Calculated properties

When the reaction Ru(CO)3(tmm·H)* + H2 → RuH(CO)3(tmm·H)* + H* (with that H on an atom that held the fragment) on TiN(111), with a full layer of O in the places of the next N, and H on one O in three, carrying the product of O-H* + Ru(tmm)(CO)3 → O-Ru(CO)3(tmm·H)* (A = 0.93 nm² per cell) is calculated with RPBE//r2SCAN+rVV10 (remark: not checked against measurements; from a constrained structure, not a true saddle; the precursor's own reaction is doubtful; the reference surface relaxed to a lower form), the activation barrier from the adsorbed state is 0.01 eV and the E_TS relative to the separated reactants is 0.04 eV.